{"formula": "Mo2SbAs3O12", "sg": "Pm, monoclinic", "xc": "DFT (r2SCAN)", "net magnetization [μB per atom]": 0.00}
{"formula": "Mn-Ga-Al compound Mn3Ga2Al", "sg": "Cmmm, orthorhombic", "case": "(010) facet", "xc": "DFT (r2SCAN)", "work function [eV]": 4.44}
{"formula": "AgGa5Te8 (silver gallium telluride)", "sg": "P-42m, tetragonal", "case": "temperature: 600, bands: hse06, carriers: electrons, doping: 19", "xc": "strained cells' levels (r2SCAN, without spin-orbit coupling)", "deformation potential Ξ of the conduction band [eV]": 3.1}
{"formula": "BaCu4O4 (barium copper oxide)", "sg": "P4/nbm, tetragonal", "xc": "DFT (r2SCAN)", "density ρ [g/cc]": 5.68, "energy relative to the most stable decomposition products [meV atom⁻¹]": 66, "cohesive energy [eV/atom]": 4.33, "DOS(E_F) [per eV per atom]": 0.41}
{"formula": "olivine-type Mg2SiS4", "sg": "Pnma", "case": "temperature: 300, mass of: Si, mass: 72.6", "xc": "Boltzmann equation in r2SCAN+rVV10, with Si's mass set to 72.6", "average lattice thermal conductivity at 300 K (BTE, r2SCAN) with the atomic mass of one element changed [W/mK]": 4.98, "maximum directional κ_L at 300 K from the r2SCAN phonon Boltzmann transport equation with one element's mass modified [W/mK]": 6.62, "minimum over directions of the lattice thermal conductivity κ_l at 300 K from r2SCAN Boltzmann transport with mass substitution on one element [W/mK]": 3.50, "κ_lat anisotropy ratio (max/min) at 300 K from the r2SCAN phonon BTE with mass substitution on a single element": 1.89, "r2SCAN BTE isotope-pure κ_ph at T = 300 K, averaged over directions, with one element assigned a different mass [W/mK]": 5.04, "mean relative phonon linewidth at 300 K (BTE, r2SCAN, one element's mass changed) [%]": 1.59}
{"formula": "W-Mo compound W3Mo4", "sg": "I4/mmm, tetragonal", "xc": "DFT (r2SCAN)", "density ρ [g/cc]": 14.09, "energy relative to the most stable decomposition products [meV atom⁻¹]": 6, "cohesive energy [eV/atom]": 6.63, "DOS(E_F) [per eV per atom]": 0.52}
{"formula": "CsYP4O12", "sg": "C2/c, monoclinic", "xc": "hybrid DFT (HSE06)", "computed VBM–CBM gap [eV]": 7.60}
{"formula": "KGe3As3", "sg": "Pnma, orthorhombic", "xc": "DFT (r2SCAN)", "formation energy [eV/atom]": -0.26}
{"formula": "BiTa3O9 (bismuth tantalum oxide)", "sg": "Pnma, orthorhombic", "xc": "hybrid DFT (HSE06)", "computed smallest direct band-gap energy E_g,dir [eV]": 4.15}
{"formula": "CaRuO4 (calcium ruthenium oxide)", "sg": "P-1, triclinic", "xc": "DFT (r2SCAN)", "density ρ [g/cc]": 4.45, "energy relative to the most stable decomposition products [meV atom⁻¹]": 14, "cohesive energy [eV/atom]": 5.10}
{"formula": "Ta2Te2Se", "sg": "P21/m, monoclinic", "xc": "isotropic Eliashberg theory in PBEsol, with spin-orbit coupling", "isotropic Eliashberg T_c with SOC [K]": 0.5}
{"formula": "Ca2As (calcium arsenide)", "sg": "R-3m, rhombohedral", "case": "spin-orbit: if heavy", "xc": "DFT (r2SCAN)", "electrical resistivity due to phonon scattering at 300 K along the least resistive direction [μΩ·cm]": 108.87, "ratio of the largest to the smallest principal resistivity": 2.15, "r2SCAN Ziman electron-phonon resistivity at 77 K, SOC-corrected where applicable [μΩ·cm]": 29.71, "(1/ρ)(dρ/dT) of the phonon-limited resistivity at 300 K in r2SCAN with any SOC correction [% per K]": 0.341, "electron Drude lifetime τ_D at T = 300 K from r2SCAN, with spin–orbit correction if any [fs]": 6.9, "plasma frequency (r2SCAN, with any SOC correction) [eV]": 2.32}
{"formula": "ReCo2B4", "sg": "Immm", "xc": "DFT (r2SCAN)", "remark": "the magnetic order is undecided", "largest atom-resolved magnetic moment [Bohr magnetons]": 0.42, "magnetization [T]": 0.21, "abs(P(E_F)) [%]": 17, "energetic preference for ferromagnetism over the lowest-lying alternative ordering [meV per magnetic atom]": 0.0}
{"formula": "FeB-type YPt", "sg": "Pnma, orthorhombic", "xc": "r2SCAN+rVV10", "current spin polarization (I_maj − I_min)/(I_maj + I_min) [%]": 0.00, "v_F (rms) [10⁵ m/s]": 4.73, "smallest unscreened plasma frequency for any polarisation direction [eV]": 3.16, "resistivity–mean free path product [10⁻¹⁶ Ω m²]": 16.5, "resistivity times electron mean free path along the axis where the product is smallest [10⁻¹⁶ Ω m²]": 13.7, "highest ρλ among the transport axes [10⁻¹⁶ Ω m²]": 24.1}
{"formula": "clinopyroxene MgGeO3", "sg": "C2/c", "xc": "r2SCAN+rVV10", "modulus of rigidity [GPa]": 75, "Young's modulus [GPa]": 190}
{"formula": "Er4UC4 (erbium uranium carbide)", "sg": "C2/m, monoclinic", "xc": "r2SCAN, for the best-conducting or the mean polarisation", "remark": "above a zero of ε1 at 0.34 eV that is too damped to count", "ħω_p of the lowest plasmon (most conductive polarisation or polarisation average) [eV]": 15.06}